When gaseous SnCp2⁺ (doublet, rearranged, cation of: bis(cyclopentadienyl)tin) is calculated with ωB97X-D3(BJ), the zero-point energy is 4.502 eV. We ran DFT (LDA) on Ca and Zr co-doped wurtzite GaN (8.33% and 8.33% of cation sites, respectively) (cell and ions relaxed to zero stress, single Ga$_{40}$Ca$_{4}$Zr$_{4}$N$_{48}$ SQS cell) (remark: not checked against measurements) and found that its a-axis lattice constant is 3.239 Å and its lattice parameter c is 5.185 Å. When the reaction Rh(C2H4)2(acac)* + H* → Rh(C2H4)2* + Hacac* on Rh(211) (Hacac: acetylacetone (enol), acac: acetylacetonate) is calculated with optB88-vdW//rev-vdW-DF2 (remark: the same calculation in rev-vdW-DF2 missed its lab check; only an estimate, as no saddle converged), the activation barrier with respect to the separately adsorbed reactants is 1.38 eV. When a surface O atom (bonded to H, and to C of the adsorbate; accepting an H bond from O, donating an H bond to O; 0.6 Å above the adsorbate-free surface's top heavy atom) beside reacted CH2 (turned into CH3O (with OH from the slab, on Si)) on (0001) surface of α-quartz (SiO$_{2}$) with 9.7 geminal silanol groups per nm² (surface coverage 0.70 nm⁻²) is calculated with r2SCAN+rVV10 (remark: other products may be lower), the O-H bond distance is 0.97 Å, the bond length between surface O and adsorbate C is 1.43 Å, the r(H···O) as hydrogen-bond donor is 1.88 Å and the hydrogen-bond distance to the H of the donor O–H group is 1.61 Å. We ran PBEsol ΔSCF on HSE06 geometries on an O atom (bonded to 1 Si at 1.61 Å and 1 Hf at 1.98 Å with an angle of 148°; 5.4 Å into the amorphous HfSiO4 from the interface) in a stack of Si(001) with an overlayer of HfSiO$_{4}$ (remark: atoms' shifts narrowly missed their lab check; one small model of the interface) and found that its O 1s core-level shift with respect to the mean binding energy in the a-HfSiO$_{4}$ interior is -0.55 eV, its initial-state contribution to the O 1s core-level shift relative to the mean line inside the amorphous HfSiO$_{4}$ is -0.48 eV and its final-state part of the O 1s CLS (vs. a-HfSiO$_{4}$ interior mean) is -0.07 eV. When fcc Ir Σ11 (113)[1$\bar{1}$0] symmetric tilt grain boundary containing S solute (areal solute density 1/0.86 nm⁻²) is calculated with DFT-PBEsol (remark: only its sign in r2SCAN was checked against measurements), the Rice-Wang change in cleavage work per impurity atom (negative when embrittling), impurity left in place on cleavage is -3.89 eV. We ran LAK on r2SCAN geometries on an In atom (bonded to 6 O; 2.87 Å from the defect) at interstitial H (charge -1; as a hydroxyl; nearest metals In at 2.6 Å, In at 2.7 Å, In at 2.8 Å, In at 2.9 Å and In at 2.9 Å) in amorphous In$_{2}$O$_{3}$ (remark: such values missed their lab check, which had only other elements; a learned potential made the glass; it may ionize in a larger cell; metals trap two of the electrons, and in HSE06 such forms are almost never as stable as charge +1; includes a lasting rearrangement of the glass) and found that its ¹¹⁵In quadrupolar coupling constant C_Q is 135 MHz. When cyclo[C(CHCH2)CHCHCHCHCH] adsorbed on Ru(0001) precovered with 2.0 CN per nm² (surface cell area 1.02 nm²) is calculated with rev-vdW-DF2 (remark: this method missed its lab check on clean surfaces), the adsorption energy (negative values indicate binding) is -3.95 eV and the adsorption energy difference from the bare surface (positive if weaker) is -0.20 eV. When an O atom (neighbours Ga at 1.86 Å (which has 4 O), Ga at 1.88 Å (4 O), Zn at 1.95 Å (4 O); 2.41 Å from the defect) at an O vacancy holding one H (charge +1; as H on metal; the missing O was bonded to 2 In, 1 Ga and 1 Zn; nearest metals In at 2.1 Å, In at 2.2 Å, Ga at 2.2 Å, Zn at 2.6 Å and Zn at 3.6 Å) in amorphous oxide with a metal composition of In:Ga:Zn = 1:3:2 is calculated with DFT-r2SCAN (remark: such values missed their lab check; a learned potential made the glass), the ¹⁷O NMR quadrupolar coupling parameter C_Q is 5.49 MHz and the η$_{Q}$ is 0.28. When an In atom (bonded to 6 O; 2.81 Å from the defect) at an O vacancy holding two H (charge +2; as one H on metal and a hydroxyl; the missing O was bonded to 2 In and 2 Zn; nearest metals In at 1.9 Å, In at 2.1 Å, Zn at 2.4 Å, Zn at 3.1 Å and Ga at 3.6 Å) in underdense amorphous InGaZnO$_{4}$ of density 5.53 g/cm³ is calculated with LAK on r2SCAN geometries (remark: such values missed their lab check, which had only other elements; a learned potential made the glass), the ¹¹⁵In quadrupolar coupling constant C_Q is 210 MHz. We ran RPBE//rev-vdW-DF2 on the reaction Nb(CH3O)5(g) + 2 SiH4(g) → NbSi2(s) + 5 CO(g) + 23/2 H2(g) (remark: this method missed its lab check, putting depositions too far uphill) and found that its reaction energy (electronic) is 8.23 eV, its reaction free energy at 200 °C with each gas at 1 bar is -1.81 eV, its reaction free energy at 300 °C with each gas at 1 bar is -3.50 eV and its reaction free energy at 400 °C with each gas at 1 bar is -5.20 eV. We ran r2SCAN + spin-orbit coupling on A15 Mo$_{3}$Ge (remark: not checked against measurements) and found that its Drude plasma frequency squared, (ħω_p,D)² is 32.8 eV². We ran LAK ΔSCF on r2SCAN geometries on a Hf atom (bonded to 7 O at 2.01 to 2.24 Å; 3.2 Å into the monoclinic HfO2(010) from the electrode's outer plane) in a stack of monoclinic-phase HfO$_{2}$(010) capacitor with Mo(110) electrodes and 5.6 excess O atoms per nm² (remark: atoms' shifts narrowly missed their lab check; one small model of the interface; the oxide's binding energies are probably too high) and found that its ΔE$_{B}$(Hf 4f) relative to HfF$_{4}$ vapor (solid referred to the Fermi level, vapor to the vacuum level) is -8.52 eV. When the gas-phase dissociation ZnCl(dmp) → Zn(dmp) + Cl (dmp: 3-dimethylaminopropyl) is calculated with r2SCAN-D4//ωB97X-D3(BJ) (remark: not checked against measurements), the bond strength (BDE, 0 K) is 4.87 eV. When the gas-phase reaction Rh(EtCp)(CO)2 → Rh(EtCp)(CO) + CO is calculated with a collision-limit estimate on ωB97M(2)//PBE0-D3(BJ) (remark: not checked against measurements; a ground state's spin is unsure), the log10(k∞,max/s⁻¹) at 200 °C is -7.3, the log10(k∞,max/s⁻¹) at 300 °C is -2.9 and the log10(k∞,max/s⁻¹) at 400 °C is 0.3. When the reaction 2 Mo(s) + NH3(g) → Mo2N(s) + 3/2 H2(g) is calculated with RPBE//rev-vdW-DF2 (remark: not checked against measurements), the reaction energy (electronic) is 0.37 eV, the reaction free energy at 200 °C with each gas at 1 bar is -0.12 eV, the reaction free energy at 300 °C with each gas at 1 bar is -0.16 eV and the reaction free energy at 400 °C with each gas at 1 bar is -0.20 eV. We ran DFT-HSE06 on Hf-site Zr in m-HfO$_{2}$ (using elemental reference phases for the atomic chemical potentials) (remark: a hybrid suits this metal reservoir poorly; not checked against measurements) and found that its formation energy (E$_{F}$ = E$_{g}$/2) is 0.12 eV, its most stable charge state with the Fermi level at midgap is 0.00 e, its formation energy at the VBM for charge state 0 is 0.12 eV and its formation energy at the VBM for charge state -1 is 5.68 eV. We ran RPBE on a single Cu adatom at an A step (with a square microfacet), with Ti in every second site of its edge, of Cu(111) (remark: the same calculation in r2SCAN+rVV10 missed its lab check on metal adatoms; the added element's arrangement is assumed) and found that its adsorption energy at the step foot, relative to the free atom (negative = bound) is -2.915 eV. We ran HISS + one-dimensional multiphonon theory with HSE06 coupling on Zr-site Re in monoclinic ZrO$_{2}$ (space group P2$_{1}$/c) (M$_{tot}$ = 1 μ_B at q = -4, M$_{tot}$ = 0 μ_B at q = -5) (remark: one charge is never the lowest (negative U); an unsure charge correction; the repulsion is overstated; such values missed their lab check badly, and real capture can be far faster) and found that its direct multiphonon electron capture cross-section at 300 K, charge state -4 is 1.2e-21 cm². We ran B2GP-PLYP-D3(BJ)//ωB97X-D3(BJ) on the gas-phase dissociative electron attachment e⁻ + Cu(NMe2)2 → Cu(NMe2) + NMe2⁻ (remark: not checked against measurements) and found that its minimum energy thermochemically required for the reaction at 0 K is 1.41 eV. We ran r2SCAN+rVV10 on the reaction GeCl4(g) + H* → GeCl3* + HCl(g) (exchange with a surface group; the two bonds swap partners) at a surface Si atom on H-Si(110) surface (1.25 nm² supercell) and found that its saddle-point distance R(Ge···Si) of the bond formed in the reaction is 2.80 Å, its saddle-point distance R(Cl···H) of the bond formed in the reaction is 1.80 Å, its TS bond length of the scissile Ge-Cl bond is 2.60 Å, its TS bond length of the scissile Si-H bond is 1.78 Å and its lower bound on the imaginary frequency of the transition state is 805 1/cm. When wurtzite AlN with Fe on 16.7% of the cation sites (stress-free, one quasi-random Al40Fe8N48 cell) is calculated with DFT-HSE06 (remark: not checked against measurements; an electronic state is unsure), the a-axis lattice constant is 3.129 Å and the lattice parameter c is 5.002 Å. When w-Zn$_{0.67}$Mg$_{0.33}$O with 4.17% Hf and 4.17% compensating vacancies on the cation sublattice (cell and ions relaxed to zero stress, single Zn$_{28}$Mg$_{16}$Hf$_{2}$O$_{48}$ SQS cell) is calculated with DFT (LDA) (remark: not checked against measurements), the piezoelectrically stiffened longitudinal sound velocity along the c axis is 5.57 km/s. When the transfer of one hydrogen atom from adsorbed Mo(NH)Cl$_{3}$ to the Mo/N-terminated β-Mo$_{2}$N(001) surface to leave adsorbed MoNCl$_{3}$ is calculated with rev-vdW-DF2, the breaking N-H bond distance at the TS is 1.43 Å, the absolute value of the transition-state imaginary frequency, frozen slab is 1345 1/cm, the Bader charge on the adsorbate in the transition state (net) is -1.42 e and the ΔZPE‡ (forward) is -0.17 eV. We ran DFT-r2SCAN on decohesion between adjacent (310) planes in Al (space group Fm$\bar{3}$m) (split where the atomic layer spacing is 0.63 Å) and found that its dangling-bond density of the as-cut surface is 55.7 per nm² and its longitudinal stiffness coefficient C$_{nnnn}$ along the plane normal n is 148 GPa. We ran harmonic transition-state theory on RPBE//rev-vdW-DF2 on the reaction CH3CH2CHC* → CH3CHCHC* + H* on Al/Ni-terminated NiAl(110) and found that its log10 of the rate constant of the forward reaction in s⁻¹ at 200 °C is 1.1, its log10 of the rate constant of the forward reaction in s⁻¹ at 300 °C is 3.1, its log10 of the rate constant of the forward reaction in s⁻¹ at 400 °C is 4.5 and its log10 of the reverse rate constant in s⁻¹ at 300 °C, per site at unit coverages is 7.3. When slip by 1/6[11-2] on (111) in InAs (space group F-43m) (in the glide set, under 3% tensile strain along the plane's normal, counting the work against that constant stress) is calculated with HSE06 on r2SCAN geometries (remark: not checked against measurements; the cell has little or no gap), the γ$_{usf}$ with in-plane atomic positions held fixed and relaxation along the plane normal is 972 mJ/m² and the generalized stacking fault energy (GSFE) at the end of the slip path, relaxed only normal to the fault plane is 27.4 mJ/m². We ran RPBE//rev-vdW-DF2 on BN(CH$_{3}$)$_{2}$* on Mo(110) (remark: the same calculation in rev-vdW-DF2 missed its lab check) and found that its formation energy relative to BH$_{3}$(g), NH$_{3}$(g), CH$_{4}$(g) and H$_{2}$(g) is 0.41 eV. When the aqueous equilibrium [Zn(H2O)6]²⁺ + CH3S⁻ ⇌ [Zn(CH3S)(H2O)4]⁺ + 2 H2O (ligand, in any protonation state: methanethiolate) is calculated with ωB97M-V/C-PCM//B3LYP-D4 with no outer waters (remark: the same calculation in ωB97M-V/SMD missed its lab check), the log10 K$_{assoc}$ at T = 25 °C is 12.7. When the gas-phase dissociative electron attachment e⁻ + Si2H5Cl → SiH2Cl + SiH3⁻ (parent molecule: chlorodisilane) is calculated with PBE0-D3(BJ)//ωB97X-D3(BJ) (remark: not checked against measurements), the minimum energy thermochemically required for the reaction at 0 K is 1.83 eV. We ran r2SCAN+rVV10//rev-vdW-DF2 on Ta(CH$_{3}$OH)(CH$_{3}$O)N on N-terminated ε-TaN(10$\bar{1}$1) (remark: the same calculation in rev-vdW-DF2 missed its lab check) and found that its formation energy referenced to solid Ta and gas-phase CH$_{4}$, H$_{2}$O, NH$_{3}$ and H$_{2}$ is -1.98 eV. When vacancy-assisted Mn migration in WC (space group P$\bar{6}$m2) (on the C sublattice, in a pair with one C vacancy) is calculated with DFT-r2SCAN (remark: not checked against measurements), the solute–vacancy binding energy (positive = attractive) is 0.26 eV.